| crystal | symmetry | system | theory | N(E) within ~0.4 eV of EF [states/eV per atom] |
|---|---|---|---|---|
| A15 Ta3Sn | - | - | optB88-vdW | 1.055 |
| Rh7Pt | Fm-3m | Ni substituting for Pt, 1 in 4 | r2SCAN+rVV10 | 1.359 |
| Sc2TiSnN | P4/mmm | - | DFT-LDA | 0.817 |
| SrPt3Si2 | P6_3/mmc | - | SCAN+rVV10 | 0.349 |